DFT results

With optB88-vdW, we obtain for Ga5 N3 Se3 (Pmm2, #25) (remark: doubtful: it includes the strain energy of another functional's geometry) an E_form of -0.5 eV atom⁻¹.
Calculations on Ge2 Zr3 (P4/mbm, #127) with TM (remark: doubtful: it includes the strain energy of another functional's geometry) yield an E_form of -1.0 eV atom⁻¹.
Calculations on Mo2 Nb1 V1 (Fm3̄m, #225) with WC (remark: doubtful: it includes the strain energy of another functional's geometry) yield an E_form of -0.1 eV atom⁻¹.
Calculations on Al1 V3 (Cmmm, #65) with PBEsol yield an E_form of -0.1 eV atom⁻¹.
With PBEsol, we obtain for Bi4 Cs1 Ni2 Rb3 (Amm2, #38) an E_form of -0.2 eV atom⁻¹.
With PBEsol, we obtain for Mg2 S1 Se4 Zn3 (P1, #1) an E_form of -0.9 eV atom⁻¹.
Calculations on Al2 Ca1 O4 (P2₁/m, #11) with r2SCAN yield an E_form of -3.4 eV atom⁻¹. In experiments on Al2 Ca1 O4 (P21/c), the formation enthalpy is -560 kcal/mol (298 K).
With r²SCAN+D3(BJ)+SOC, we obtain for LuLi5 (C2/m) (remark: doubtful: it includes the strain energy of another functional's geometry) an E_form of 0.1 eV atom⁻¹.